Simulation summary

With transition-state theory on rev-vdW-DF2//r2SCAN+rVV10, we obtain for the reaction MoOCl4 → MoOCl3* + Cl* at a full inhibitor layer of pyridine (bound by pyridine → C5H4N* + ½ H2; 4.5 per nm²), less one molecule per cell, on bare TiN(100) (1.78 nm² cell, gas at 10 Pa) (remark: not checked against measurements; no saddle was found; the products lie above the transition state; with estimated vibrations) a log10 of the site-normalized forward reaction rate in s⁻¹ at 400 °C, treating the reaction as irreversible of 4.1.
With r2SCAN+rVV10, we obtain for a short-circuited metal-insulator-metal stack (metal: Cu(111), insulator: wurtzite Al0.75Sc0.25N(0001)) (sharp-interface monodomain model, 8 cation planes, ordered supercell with zigzag minority-cation chains, Cu (fcc, Fm-3m) strained to the film's in-plane cell) (remark: not checked against measurements) a minor principal strain imposed on the electrode to fit the film (positive in tension) of -3.9 % and an algebraically larger principal strain of the electrode made commensurate with the film (compression negative) of -3.3 %.
With r2SCAN+rVV10, we obtain for a free-standing (111) film of 6 cation layers cut from polar orthorhombic (Pca21) Hf0.5Zr0.5O2 (polar axis c, Hf and Zr in alternate planes, 1×2 cell, with 2 × (OH⁻ added on the positive face and H⁺ added on the negative face) per 91 Å² cell) (remark: not checked against measurements) a polar displacement at the film center normalized to the bulk value (along the bulk polar direction) of 104 %, a magnitude of the in-plane cation–anion polar displacement at the film center of 0.242 Å and a mid-film polar displacement δ_z (cations relative to anions, z toward the positive face) of 0.177 Å.
With transition-state theory on r2SCAN+rVV10, we obtain for the reaction Hf(MeCp)2Me(OMe) → C14H19HfO* + H* (by C-H scission; Hf(MeCp)2Me(OMe) = methoxo(methyl)bis(methylcyclopentadienyl)hafnium) at a full inhibitor layer of butanal (bound by butanal → C4H7O* + ½ H2; 4.0 per nm²) on W (110), bare (at a gas pressure of 10 Pa, in a 1.48 nm² simulation cell) (remark: not checked against measurements; a product has no bond to the surface, and might desorb; assumes that the H is carried off; with estimated vibrations) a log10 of the site-normalised net rate (s⁻¹) at 150 °C, parallel reactions not considered of -16.3, a log10 of the site-normalised net rate (s⁻¹) at 250 °C, parallel reactions not considered of -14.0 and a log10 of the site-normalised net rate (s⁻¹) at 350 °C, parallel reactions not considered of -12.4.
With ωB97M-V/SMD//B3LYP-D4, we obtain for the aqueous cleavage of the Si-Ge bond of SiH(GeH3)F-GeH3 (a cluster model of SiGe) by OH⁻ (3 further explicit waters, etchant at 1 mol/L, associative path) (remark: this method missed its lab check; the change with temperature is unreliable; rough, as its top isn't a saddle; ωB97M-V's barriers for Ge and SiGe are far above those from measured etch rates) a maximum Gibbs energy rise from the reactants or any minimum to a later transition state at 80 °C of 46.8 kJ mol⁻¹ and a decadic logarithm of the Eyring–Polanyi rate per bond in s⁻¹ at 80 °C with etchant at 1 mol dm⁻³ of 5.9.
With PBE0-D3(BJ), we obtain for the gas-phase reaction MoH6 + NH3 → MoH5(NH2) + H2 a size of the imaginary frequency along the reaction coordinate at the transition state of 1037 cm-1, a transition-state N-H bond length (bond being broken) of 1.460 Å, a transition-state Mo-H bond length (bond being broken) of 1.760 Å, a TS H-H distance (new bond) of 1.004 Å and a R_TS(Mo-N) for bond formation of 2.088 Å.
Calculations on a two-atom system of uncharged N and Ge in free space (lowest state found, impact parameter b = 0, vs. E_cm) with scalar-relativistic CCSD(T) (remark: not checked against measurements) yield a minimum internuclear distance at a collision energy of 1 eV of 1.323 Å, a minimum internuclear distance at a collision energy of 3 eV of 1.275 Å, a minimum internuclear distance at a collision energy of 10 eV of 1.166 Å, a minimum internuclear distance at a collision energy of 30 eV of 1.008 Å, a minimum internuclear distance at a collision energy of 100 eV of 0.781 Å and a minimum internuclear distance at a collision energy of 300 eV of 0.568 Å.
With B2GP-PLYP-D3(BJ)//ωB97X-D3(BJ), we obtain for the gas-phase dissociative electron attachment e⁻ + Zr(NMe2)(OH)2 → Zr(OH)2⁻ + NMe2 (remark: not checked against measurements) a 0 K thermochemical limit for the reaction of 3.55 eV.
Calculations on detachment of C2H4 from surface-bound Cu(C2H4), with both C2H4 and Cu staying adsorbed, on Cu(111) with optB88-vdW//rev-vdW-DF2 (remark: the same calculation in rev-vdW-DF2 missed its lab check) yield an intrinsic activation energy of the surface step, from the adsorbed reactant of 0.73 eV.
Calculations on the gas-phase dissociative electron attachment e⁻ + AlCl2(NEtMe) → AlCl2⁻ + NEtMe with CCSD(T)//ωB97X-D3(BJ) (remark: not checked against measurements) yield a 0 K thermochemical limit for the reaction of 1.71 eV.
With RPA+rSE@PBEsol//r2SCAN+rVV10, we obtain for AlMe2Cl adsorbed on a free monolayer of MoS2 (molecularly adsorbed at 0.72 per nm²) (remark: not checked against measurements; counts from the monomer, though the vapour can be largely dimers) an E_slab+ads − E_slab − E_ads,free of -0.59 eV.
With r2SCAN+rVV10//rev-vdW-DF2, we obtain for N2H4* dissociation to 2 NH2* on Rh(111) pre-covered with 4.0 Cl atoms/nm² (surface cell area 1.01 nm²) (remark: not checked against measurements; the slab's lower magnetic state isn't used) a ΔE_rxn (species adsorbed separately) of -1.11 eV.
Calculations on the gas-phase dissociative electron attachment e⁻ + Sn(OH)3 → Sn(OH)2⁻ + OH with PBE0-D3(BJ)//ωB97X-D3(BJ) (remark: not checked against measurements) yield a 0 K thermochemical limit for the reaction of 1.21 eV.
With RPBE//rev-vdW-DF2, we obtain for the loss of one Cl atom from adsorbed CH3Cl to the Co(0001) surface, leaving CH3* and Cl* a transition-state energy relative to the gas-phase reactant of 0.68 eV.
With HSE06 on r2SCAN geometries, we obtain for an O atom (bonded to 4 In at 2.08 to 2.42 Å) in amorphous indium-gallium oxide (2:1 In:Ga) (pristine, quenched model 1) (remark: such values missed their lab check; a learned potential made the glass) an electric quadrupole coupling constant C_Q of the O-17 nucleus of 3.02 MHz.
Calculations on an O vacancy occupied by a single H atom in amorphous In-Ga-Zn-O (In:Ga:Zn = 1:1:2) (charge 0, with H bonded to Ga at 1.90 Å, Zn at 2.02 Å, In at 2.05 Å, and 2.50 Å from the nearest O) with r2SCAN (remark: a learned potential made the glass) yield a Bader charge of H of -0.44 e.
With ωB97M-V/SMD//B3LYP-D4, we obtain for the aqueous cleavage of the Si-N bond of Si(NHSiH3)2F-NHSiH3 (a cluster model of silicon nitride) by NH2OH (by its O) (3 further explicit waters, etchant at 1 mol/L, associative path) (remark: this method missed its lab check) a ΔG(TS3, Si–N cleavage) vs. separated reactants at 25 °C of 35.3 kJ mol⁻¹ and a Gibbs free energy change from the separated reactants to the product complex at 25 °C of -4.1 kJ mol⁻¹.
Calculations on a nearest-neighbor C_Si–Ge_Si pair in beta-silicon nitride (charge -2, atom: N with 1 C at 1.48 Å, 1 Si at 1.72 Å and 1 Ge at 1.86 Å, 1.5 Å from the defect) with r2SCAN ΔSCF (remark: such values missed their lab check) yield a N 1s core-level shift relative to the same site in the perfect crystal of -0.82 eV, a N 1s core-level binding energy shift relative to the average over N sites in the perfect crystal of -0.72 eV, an initial-state component of the nitrogen 1s XPS chemical shift, referenced to the same crystallographic site in the defect-free host of -0.47 eV and a screening contribution to the N 1s binding-energy shift with respect to the corresponding site in the pristine crystal of -0.35 eV.
With r2SCAN, we obtain for In_Ge in ordered Ge0.25Si0.75 (space group P-4m2, #115) (ordered alloy) (remark: may be far off, from a poor partition) an indium Bader net charge at a total defect charge of 0 of 0.29 e and an indium Bader net charge at a total defect charge of -1 of 0.26 e.
With PBEsol ΔSCF on r2SCAN+rVV10 geometries, we obtain for a C atom (bonded to H, O and 2 C) of intact adsorbed iPrOH on bare RuAl(110) (coverage 1.00 per nm²) (remark: its lab check passed, but had no case like this) a C 1s core-level binding energy (CLBE, Fermi-level reference, aligned to one measured peak) of 286.76 eV.
With LAK on r2SCAN geometries, we obtain for an O atom (neighbours Ga at 1.85 Å (which has 4 O), In at 2.09 Å (5 O), In at 2.17 Å (5 O); 2.74 Å from the defect) at an O vacancy holding one H (charge -1; as H on metal; the missing O was bonded to 2 In, 1 Ga and 1 Zn; nearest metals In at 1.5 Å, In at 1.8 Å, In at 2.6 Å, In at 2.8 Å and Ga at 3.4 Å) in amorphous In-Ga-Zn oxide (In:Ga:Zn = 2:3:1) (remark: such values missed their lab check; a learned potential made the glass; metals trap two of the electrons, and in HSE06 such forms are almost never as stable as charge +1) an electric quadrupole coupling constant C_Q of the O-17 nucleus of 5.41 MHz and an EFG asymmetry parameter η of 0.28.
With r2SCAN+rVV10, we obtain for tellurium-doped o-Hf0.5Zr0.5O2 (Pbcn), dopant content 12.5% of cation sites (fully relaxed Hf14Zr14Te4O64 supercell, one special quasi-random structure) a cell volume normalized per cation site of 36.59 Å³.
Calculations on the reaction Si-O + CH3OH → Si-OCH3 + H-O of one molecule with one Si-O bond in a-SiO2 (product structure from scission of a representative 1.61 Å bond in a 158° Si–O–Si bridge, target Si originally bound to 4 O, departing O to 2 Si) with r2SCAN+rVV10 (remark: a learned potential made the glass) yield a QTAIM charge of the attacked Si center of 3.25 e, a net atomic charge of the leaving O from Bader analysis of -1.46 e, a Bader charge of the oxygen from the molecule of -1.39 e and a Bader charge of the transferred hydrogen of 0.66 e.
Calculations on a nearest-neighbor Mg_Si–C_i pair in 4H-silicon carbide (4H polytype, charge -2, Cs symmetry, local vibrational mode: the 2nd highest of 3, mainly a stretch of Si-C) with r2SCAN (remark: may lie within the host's longitudinal optical band) yield a squared amplitude of the mode's normalized mass-weighted eigenvector on one C atom 1.33 Å from the defect's C of 0.28, a fractional contribution of the defect's carbon atom to the kinetic energy of the mode of 0.25, a squared amplitude of the normalized mass-weighted eigenvector on a nearby C atom (larger value of 2 such atoms) of 0.11, a fraction of the mode's kinetic energy on a nearby C atom (smaller contribution of 2 such atoms) of 0.10, a squared amplitude of the normalized mass-weighted eigenvector on a Si atom close to the defect of 0.06 and a squared amplitude of the normalized mass-weighted eigenvector on a Si atom 1.77 Å from the defect C of 0.05.